Relaxed structures from a DFT study of the aqueous cleavage of the Si-O bond of Si(OSiH3)(OH)2-OSiH3 (a cluster model of SiO2) by F⁻; 6 further explicit waters

They can include metastable forms and fragments. Learned potentials proposed many of the starting structures.

The reactants' complex (1 F, 20 H, 10 O and 3 Si atoms, charge -1, singlet), relaxed in B3LYP-D4 in a continuum of water:
34
pbc="F F F"
O -0.062 1.485 0.54
Si 0.812 0.269 1.189
O 0.399 -1.204 0.636
O 2.399 0.522 0.935
Si 3.592 1.55 0.456
O 0.503 0.283 2.784
Si -0.427 -0.299 4.012
F 0.929 -1.94 -1.673
O -2.84 0.884 0.394
O -1.66 -2.053 -2.191
O 0.072 1.894 -2.044
O -2.358 0.632 -2.389
O -2.262 -1.855 0.609
O 1.959 0.09 -2.891
H 0.03 1.671 -0.449
H 0.652 -1.5 -0.311
H 4.626 1.603 1.515
H 3.039 2.905 0.224
H 4.192 1.037 -0.799
H -1.771 0.324 3.963
H -0.561 -1.771 3.895
H 0.239 0.046 5.288
H -2.783 -0.082 0.561
H -1.92 1.193 0.537
H -2.006 -2.147 -1.28
H -0.676 -2.037 -2.062
H -0.783 1.455 -2.28
H 0.777 1.284 -2.378
H -2.637 0.775 -1.456
H -2.113 -0.325 -2.407
H -2.521 -2.5 1.284
H -1.293 -1.706 0.735
H 2.845 0.237 -2.529
H 1.611 -0.721 -2.42

The products' complex (1 F, 20 H, 10 O and 3 Si atoms, charge -1, singlet), relaxed in B3LYP-D4 in a continuum of water:
34
pbc="F F F"
O -0.507 1.66 -1.565
Si -0.139 0.132 -2.027
O 0.458 -0.781 -0.879
O -1.49 -0.469 -2.716
Si -2.686 -1.592 -2.577
O 2.137 0.12 0.788
Si 3.7 -0.406 0.729
F 0.91 0.263 -3.263
O 0.272 -0.003 2.885
O 0.896 -3.4 -1.25
O -1.49 -1.126 1.039
O -2.554 1.455 0.486
O 1.063 2.667 0.357
O -0.795 2.447 2.423
H 0.096 2.086 -0.889
H -1.991 -0.293 0.887
H -3.232 -1.845 -3.93
H -2.146 -2.852 -2.011
H -3.761 -1.076 -1.696
H 3.785 -1.868 0.983
H 4.311 -0.124 -0.596
H 4.448 0.319 1.783
H 1.037 0.055 2.27
H 1.464 -0.263 0.099
H 0.022 -3.769 -1.44
H 0.73 -2.426 -1.124
H -2.05 1.887 1.211
H -0.777 -1.086 0.354
H -1.989 1.596 -0.3
H -0.399 -0.488 2.346
H 0.431 2.746 1.107
H 1.576 1.854 0.569
H -0.921 2.995 3.212
H -0.409 1.585 2.735

An intermediate (1 F, 20 H, 10 O and 3 Si atoms, charge -1, singlet), relaxed in B3LYP-D4 in a continuum of water:
34
pbc="F F F"
O -0.163 1.031 -0.678
Si 0.065 -0.518 -1.276
O -0.695 -1.826 -0.522
O 0.957 -0.726 -2.68
Si 0.628 -0.649 -4.286
O 1.533 -0.781 -0.311
Si 3.084 -0.859 -0.839
F -1.373 -0.317 -2.21
O 1.262 -0.707 2.363
O -1.365 -0.4 3.254
O -2.888 -0.951 0.979
O -2.604 1.734 0.186
O 1.113 2.007 1.602
O -1.459 2.328 2.675
H 0.425 1.318 0.059
H -2.956 -0.018 0.679
H 0.095 0.679 -4.678
H 1.909 -0.873 -5.001
H -0.333 -1.7 -4.705
H 3.36 -2.069 -1.655
H 3.494 0.343 -1.609
H 3.941 -0.933 0.375
H 1.933 -1.259 2.791
H -0.115 -2.27 0.114
H -1.928 -0.661 2.486
H -0.444 -0.58 2.96
H -3.116 2.241 -0.46
H -2.172 -1.325 0.416
H -1.732 1.527 -0.247
H 1.376 -0.839 1.385
H 0.242 2.237 2.004
H 1.334 1.148 2.016
H -1.454 1.39 2.986
H -1.952 2.278 1.828
